HSE predicts that V_O near the orthorhombic HfO$_{2}$(100)/amorphous Al$_{2}$O$_{3}$ interface (1.0 Å into the amorphous Al2O3 from interface 2, at a site bonded to 2 Al + 1 Hf, Fermi level at the VBM of orthorhombic HfO2, against O2 molecules) (remark: one site in one model; not checked against measurements) has a formation energy (q = +1) of 2.61 eV and a formation energy (q = 0) of 6.41 eV.

r²SCAN+rVV10//rev-vdW-DF2 gives Ni(CH2CHCH)Cp adsorbed on Al-terminated NiAl(100) (remark: the same calculation in rev-vdW-DF2 missed its lab check) an E$_{f}$ [reference phases: Ni(s), CH$_{4}$(g), H$_{2}$(g)] of 7.18 eV.

r²SCAN predicts that near-interface O interstitial in the m-HfO$_{2}$(001)/a-SiO$_{2}$ stack (2.2 Å into the monoclinic HfO2 from interface 1, bonded to 2 Hf + 1 O at charge +2, bonded to 2 Hf + 1 Si at charge -2, Fermi level at the VBM of monoclinic HfO2, against O2 molecules) (remark: one site in one model; not converged with the cell's size; its depth differs with its charge; not checked against measurements) has a formation energy (q = +2) of -0.31 eV.

HSE predicts that amorphous gallium zinc oxide (Ga:Zn = 1:2 in atomic ratio) with interstitial fluorine (mean over sites, E$_{F}$ = E$_{CBM}$, vs. ½F$_{2}$) (remark: a learned potential made the glass; not checked against measurements) has a defect formation energy, q = -1 of -3.58 eV.

HISS gives interstitial O near the interface of SiO2 on the polar faces of GaN (3.0 Å into the GaN from interface 1, the Ga face, (0001), of GaN against SiO2, bonded to 4 Ga at charge +2, bonded to 3 Ga + 1 N at charge 0, Fermi level at the VBM of GaN, against O2 molecules) (remark: one site in one model; not checked against measurements) a formation energy (q = 0) of 1.33 eV.

rev-vdW-DF2 predicts that CF adsorbed on the Ir (100) facet (remark: this method missed its lab check) has an energy of formation from CH$_{4}$(g), HF(g) and H$_{2}$(g) of 0.90 eV.

HSE predicts that interstitial H near the interface of amorphous Al2O3 on ZnO(11-20) (0.8 Å into the ZnO from interface 1, bonded to 1 O at charge +1, bonded to 2 Zn at charge -1, Fermi level at the VBM of ZnO, against H2 molecules) (remark: one site in one model; not converged with the cell's size; its depth differs with its charge; not checked against measurements) has a formation energy (q = +1) of -2.34 eV.

r²SCAN predicts that hydrogen interstitial near the heterointerface of an amorphous La$_{2}$O$_{3}$ film on amorphous SiO$_{2}$ (2.4 Å from interface 1 in a-SiO$_{2}$, bonded to 1 O for q = +1 and to 1 Si for q = -1, E$_{F}$ at the VBM of a-La$_{2}$O$_{3}$, relative to H$_{2}$ molecules) (remark: one site in one model; not checked against measurements) has a formation energy (q = +1) of -0.65 eV and a formation energy (q = 0) of 2.22 eV.

HSE predicts that interstitial O in a non-crystalline In-Ga-Zn mixed oxide (In:Ga:Zn = 3:2:1 by moles of metal) (mean over 4 sites with 1 In + 2 Ga around the defect's anion, Fermi level at the conduction band minimum, against ½O2) (remark: a learned potential made the glass; not checked against measurements, and a related check on crystals missed) has a defect formation energy, q = -2 of -1.04 eV.

HISS predicts that amorphous gallium zinc oxide (2:1 Ga:Zn) with one O replaced by F (at an O site with original bond lengths of 1.83 and 1.84 Å (Ga–O) and 2.02 Å (Zn–O), E$_{F}$ at the CBM, relative to ½F$_{2}$ and ½O$_{2}$) (remark: a learned potential made the glass; not checked against measurements; one site in one model) has a defect formation energy, q = +1 of 0.29 eV and a defect formation energy, q = -1 of 1.09 eV.

HSE gives interstitial C near the interface of Al2O3 on 4H-SiC(0001) (2.8 Å into the amorphous Al2O3 from interface 1, the Si face, (0001), of 4H-SiC against Al2O3, bonded to 1 Al + 2 O at charge +2, bonded to 2 Al + 1 H + 1 O at charge -2, Fermi level at the VBM of 4H-SiC, against graphite) (remark: one site in one model; not checked against measurements) a formation energy (q = +1) of 3.02 eV.

rev-vdW-DF2 predicts that NH$_{2}$NH adsorbed on (321)-oriented molybdenum after prior adsorption of 2.4 C₅H₅ groups per nm² (in-plane cell area 1.67 nm²) (remark: this method missed its lab check on clean surfaces; the layer has a lower arrangement that the search missed) has a formation energy (reference species: NH$_{3}$(g), H$_{2}$(g)) of 0.24 eV.

RPBE//rev-vdW-DF2 predicts that Rh(CH$_{2}$CHCH$_{2}$)(CO)* on Si-terminated RhSi(011) (MnP prototype, b < a < c) at a preadsorbed Cl coverage of 6.3 nm⁻² (in-plane cell area 1.58 nm²) (remark: the same calculation in rev-vdW-DF2 missed its lab check on clean surfaces) has an E$_{f}$ (vs. Rh(s), CH$_{4}$(g), H$_{2}$O(g), H$_{2}$(g)) of 5.59 eV.

rev-vdW-DF2 gives cyclo[CCHCHCHCCHCHCH](ads) on Rh(100) (remark: this method missed its lab check) a formation energy (reference species: CH$_{4}$(g), H$_{2}$(g)) of 7.32 eV.

optB88-vdW//rev-vdW-DF2 gives Hf(HF)NF2 on the Hf/N-terminated (100) surface of HfN (remark: the same calculation in rev-vdW-DF2 missed its lab check) an E$_{f}$ (vs. Hf(s), HF(g), NH$_{3}$(g), H$_{2}$(g)) of -6.38 eV.

r²SCAN predicts that amorphous gallium zinc oxide (Ga:Zn = 5:1 in atomic ratio) with interstitial chlorine (site where it relaxes to chloride at q = -1, with a Cl–Zn bond of 2.35 Å and a Cl–Ga bond of 2.52 Å, Fermi level at the CBM, referenced to ½Cl$_{2}$) (remark: a learned potential made the glass; not checked against measurements; one site in one model; includes a lasting rearrangement of the glass) has a defect formation energy, q = -1 of -1.03 eV.

optB88-vdW//rev-vdW-DF2 predicts that WBr(ads) on Si-terminated t-WSi$_{2}$(112) with preadsorbed Si (14.5 nm⁻²) (in-plane cell area 1.24 nm²) (remark: the same calculation in rev-vdW-DF2 missed its lab check on clean surfaces; the surface itself rearranges; the layer rearranges into a lower form than its reference; the search may have missed a lower arrangement of the layer) has an E$_{f}$ [reference phases: W(s), HBr(g), H$_{2}$(g)] of -0.99 eV and a ΔΔE_ads vs. clean surface (positive = weaker binding) of 0.22 eV.

HSE gives missing oxygen atom in an amorphous InGaZnO$_{4}$ network quenched at 270 K/ps (mean of 3 O sites, each with 1 In + 2 Ga nearest neighbours, E$_{F}$ = CBM, against ½O$_{2}$) (remark: a learned potential made the glass; not checked against measurements) a defect formation energy, q = +2 of 2.92 eV.

r²SCAN predicts that interstitial H near the interface of pseudomorphic Al0.25Ga0.75As on GaAs(001) (2.8 Å into the Al0.25Ga0.75As from interface 1, bonded to 1 As + 1 Ga at charge +1, bonded to 1 Al at charge -1, Fermi level at the VBM of GaAs, against H2 molecules) (remark: one site in one model; not checked against measurements) has a formation energy (q = 0) of 1.92 eV and a formation energy (q = -1) of 1.90 eV.

rev-vdW-DF2 predicts that cyclo[CH(SiI)CHCHCHCH] adsorbed on Si-terminated Mo5Si3(110) (remark: this method missed its lab check; a bond is so stretched that an adsorbate may be little more than its pieces) has a formation energy (gas-phase reference states: HI, SiH$_{4}$, CH$_{4}$, H$_{2}$) of 3.20 eV.

r²SCAN+rVV10//rev-vdW-DF2 predicts that CH$_{2}$CCH adsorbed on Al/Cu-terminated η2-CuAl(001) (axes b < c < a) (remark: the same calculation in rev-vdW-DF2 missed its lab check) has a formation energy (reference species: CH$_{4}$(g), H$_{2}$(g)) of 3.83 eV.

RPBE//rev-vdW-DF2 predicts that adsorbed AlCl4 on θ-CuAl2(101) with mixed Al/Cu termination (remark: the same calculation in rev-vdW-DF2 missed its lab check; some starts fell apart, so it may be short-lived) has an E$_{f}$ [reference phases: Al(s), HCl(g), H$_{2}$(g)] of -4.40 eV.

rev-vdW-DF2 predicts that SiH$_{3}$SiH$_{2}$SiH$_{2}$ on Co/Si-terminated CoSi(100) with 8.5 preadsorbed Cl atoms/nm² (in-plane cell area 1.17 nm²) (remark: this method missed its lab check on clean surfaces; the surface itself rearranges; the layer rearranges into a higher form than its reference, and a lower one may exist) has a formation energy (reference species: SiH$_{4}$(g), H$_{2}$(g)) of 0.46 eV.

HSE predicts that oxygen vacancy in 3:1:2 amorphous In-Al-Zn oxide (In:Al:Zn cation ratio) (mean of 6 O sites, each with 3 In + 1 Zn nearest neighbours, E$_{F}$ = CBM, against ½O$_{2}$) (remark: a learned potential made the glass; not checked against measurements) has a defect formation energy, q = +2 of 2.82 eV.